Computed values

According to CHGNet 0.3.0 (machine-learned potential), tetragonal Co2 Ir1 (I4/mmm, no. 139) (at 2.5 GPa) has an atomic volume of 11.9 Å3/atom.

According to PBE+D3(BJ), triclinic Cl1 P1 Si1 (P1, no. 1) (uniaxial [001] strain of -1.6%) (remark: doubtful: it relaxed to a cell whose proportions differ from the given one's by over 8%) has an atomic volume of 25.2 Å3/atom.